Simulation summary

* ZnSn₃O₄ [Amm2, #38]: rVV10 (remark: without LO-TO splitting) highest Γ-point phonon frequency 482 cm^-1
* Al₂Te₅ [Cmc2₁, #36]: r²SCAN+D3(BJ) (remark: without LO-TO splitting) highest Γ-point phonon frequency 387 cm^-1